DFT results

Crystal, Space group, Case, Functional, Remark, Result
bare Ta(110), -, "ordered monolayer of the alkyne C10H18 (R-C≡CH → RCC* + ½ H2, R = octyl), 4.35 molecules per nm², 1 per cell", r2SCAN+rVV10 on rev-vdW-DF2 geometries, not checked against measurements, energy of reaction per attached molecule starting from the unfunctionalised substrate and the gas (negative if downhill) -4.98 eV; Φ_bare 5.01 eV
silicon (001)-2x1 passivated with hydrogen except at the sites involved, -, "reaction Ge2H5* + H* → GeH2* + GeH4(g) (elimination from an adsorbed fragment; the group's GeH3 leaves with the other site's H, and its Ge atom bonds to that site) at the two atoms of one dimer (Ge-Ge2H5 and Ge-H), cell area 2.36 nm²", r2SCAN+rVV10, not checked against measurements; other bonds change too, "reaction energy ΔE with the products at infinite separation 1.63 eV; energy of reaction to the adsorbed products, without desorption 1.40 eV; energy cost of releasing the product molecule from the surface into the gas phase 0.24 eV"
(0001) surface of β-Si₃N₄ bearing 6.0 NH₂ and 6.0 NH per square nanometer, -, "band of the rock of NH2 bonded to Si (mixed with the motion of the slab's own bonds; 7 modes per cell) at the reacting site before the step N-H* + HfI4 → N-HfI3* + HI, 1.5 nm² surface cell", r2SCAN+rVV10, not checked against measurements, IR band intensity per simulation cell (electric field along the surface normal) 9.3 km/mol
IrSi, Pnma, "vacancy-mediated migration of rhenium, substitutional on the Ir site, paired with an Ir vacancy, b < a < c setting", RPBE on r2SCAN geometries, not checked against measurements; activation energies built on it missed their lab check, "migration barrier E_m (∥ [010]) 2.70 eV; E_m (3D), upper bound 2.83 eV; E_saddle,max (solute hops) − E_min (solute–vacancy pair) 2.78 eV"
N_O defect in a-In-Ga-O (In/Ga = 1/5), -, -, HISS, "a learned potential made the glass; not checked against measurements, and a related check on crystals missed; a single hole may be bound too weakly", standard deviation of the (+1/0) charge transition level over sites 0.52 eV; standard deviation of the (0/-1) charge transition level over sites 0.48 eV; site-to-site standard deviation of the charge transition level ε(+1/0) relative to the VBM 0.48 eV; site-to-site standard deviation of the charge transition level ε(0/-1) relative to the VBM 0.45 eV
Ir adatom at a close-packed Ni(100) step, -, -, transition-state theory on r2SCAN+rVV10 with RPBE's prefactor, "this method missed its lab check on barriers; the adatom is metastable, as it's lower once it enters or rearranges the surface", hop frequency per pathway along the bottom of the step at 25 °C 48 s⁻¹; hop frequency per pathway along the bottom of the step at 100 °C 7000 s⁻¹; hop frequency per pathway along the bottom of the step at 250 °C 2.1e+06 s⁻¹; hop frequency per pathway along the bottom of the step at 400 °C 4.8e+07 s⁻¹
amorphous In-Ga-Zn-O (In:Ga:Zn = 3:2:1), -, "In atom (bonded to 6 O; 3.54 Å from the defect) at an O vacancy holding one H (charge -1; as H on metal; the missing O was bonded to 1 In, 1 Ga and 2 Zn; nearest metals Ga at 1.8 Å, Zn at 1.8 Å, In at 2.4 Å, Zn at 2.4 Å and Ga at 2.6 Å)", DFT (r2SCAN), "such values missed their lab check, which had only other elements; a learned potential made the glass; it may ionize in a larger cell; metals trap two of the electrons, and in HSE06 such forms are almost never as stable as charge +1", ¹¹⁵In quadrupolar coupling constant C_Q 111 MHz; asymmetry parameter η of the electric field gradient tensor 0.34
bare m-HfO₂(1̄11) surface with HF added (0.8 per nm²), -, "recoil ejection of F from the surface, PKA: F with 2 F–Hf bonds to the surface, depth from topmost atom: 0.81 Å, E_PKA = 8.47 eV, direction: outward normal, cell: 1.31 nm², temperature: 0 K, one trajectory", r2SCAN molecular dynamics, the fragment may still share charge with the slab where its flight was stopped, instantaneous restoring force experienced by F at time 5.91 fs 2.68 eV/Å; instantaneous restoring force experienced by F at time 12.35 fs 2.81 eV/Å; instantaneous restoring force experienced by F at time 18.33 fs 2.36 eV/Å; instantaneous restoring force experienced by F at time 26.37 fs 1.71 eV/Å; instantaneous restoring force experienced by F at time 35.26 fs 1.20 eV/Å; instantaneous restoring force experienced by F at time 44.26 fs 0.88 eV/Å
dissociation of adsorbed MoCl₅ into adsorbed MoCl₄ and Cl on Al-precovered Mo(321) (5.4 Al atoms per nm²), -, supercell area of 1.11 nm², r2SCAN+rVV10//rev-vdW-DF2, the same calculation in rev-vdW-DF2 missed its lab check on clean surfaces' barriers; the clean surface was searched harder than the layer; the clean surface's value is doubtful; the top lies below the separated reactants or products, "ΔΔE_TS (covered − clean, each vs. gas phase) 2.42 eV"
wurtzite AlN, P6₃mc, "Nᵢ–Hf_Al complex, q = 0", DFT (r2SCAN), such values missed their lab check, "N 1s BE shift vs. defect-free bulk in the initial-state approximation (single atom 3.1 Å from the defect centre, higher-valued of 2 environments at this distance) -0.31 eV; initial-state N 1s BE shift vs. pristine bulk (one atom, 3.5 Å from defect center) -0.39 eV; nitrogen 1s initial-state core-level shift (CLS) in binding energy with respect to the pristine crystal, for the one atom with the lower value among 2 inequivalent types 3.8 Å from the center of the defect -0.31 eV; N 1s BE shift vs. defect-free bulk in the initial-state approximation (single atom 3.8 Å from the defect centre, higher-valued of 2 environments at this distance) 0.60 eV; initial-state N 1s BE shift vs. pristine bulk (one atom, 3.9 Å from defect center) 0.07 eV"
perovskite BaZrO₃ supercell of 8 formula units with 2 Zr replaced by Y and 1 O removed, -, "lowest-energy configuration found, zero stress, Pmm2, pseudocubic axes a ≤ b ≤ c", DFT-PBEsol, not checked against measurements, "unit cell parameter a 4.181 Å; lattice parameter b 4.209 Å; c lattice parameter 4.232 Å; cell volume per formula unit 74.48 Å3; ⟨B–X–B⟩ angle (B = octahedral cation, X = bridging anion) 167.7 deg"
chd adsorbed on Rh(111) precovered with 2.5 Me-amd per nm², -, "1.57 nm² cell, Me-amd: N,N'-dimethylacetamidinate, chd: 1,3-cyclohexadiene", RPBE//rev-vdW-DF2, the same calculation in rev-vdW-DF2 missed its lab check on clean surfaces, ΔE_ads (negative for stable adsorption) 1.27 eV
α-cristobalite SiO₂(101) surface with a single-silanol density of 4.9 nm⁻², -, "reaction O-WF5* + H2O + H2O → O-WF4(OH)* + HF + H2O (co-reactant's ligand exchange; following O-H* + WF6 → O-WF5* + HF; the grafted W is bonded to one O of the surface), 1.63 nm² supercell", RPBE//r2SCAN+rVV10, r2SCAN+rVV10 missed its lab check on barriers, "forward activation energy, maximum minimum-to-transition-state rise 1.32 eV; ΔE_TS with reactants at infinite separation as reference 0.58 eV; reverse barrier (largest rise from a minimum to a saddle) 1.21 eV"
Rh adatom at a close-packed Au(100) step, -, -, RPBE, "the adatom is metastable, as it's lower once it enters or rearranges the surface; functionals disagree on its spin", relative energy of the lower-edge step site (terrace = 0) -0.145 eV
CH₂CCH₂(ads) → CH₂CCH(ads) + H(ads) on the Co(0001) surface, -, -, harmonic transition-state theory on rev-vdW-DF2, this method missed its lab check on barriers; the saddle is mainly another motion than the bond's breaking, "log10 of the reverse rate constant in s⁻¹ at 300 °C, per site at unit coverages 4.2; log10 of the reaction probability per gas-surface collision at 300 °C 0.0"
reaction of WO₂Cl₂ with SiH₂Cl₂ to form WO₂(SiHCl₂)Cl and HCl in the gas phase, -, -, ωB97X-D3(BJ), -, entropy of reaction at 298 K and 1 bar -10.3 J/(mol K); ΔZPE of reaction -6.4 kJ/mol